EAM (force field) run on TiNi4Pt in F-43m finished: bulk elastic modulus = 188 GPa
MACE-MPA-0 (machine-learned potential) run on PtAg3 in C2/m finished: bulk elastic modulus = 114 GPa